DFT-HSE06 run on missing O atom with Cl added, near the boundary of amorphous La₂O₃ on amorphous SiO₂, 0.5 Å into the amorphous La2O3 from interface 1 (remark: one site in one model; not checked against measurements) finished: energy required to remove the Cl atom to a free neutral atom at fixed defect charge +1 = 3.92 eV, E_bind of Cl (isolated-atom reference, positive = stable against loss of the atom), E_F at mid-gap of amorphous La₂O₃ = 3.70 eV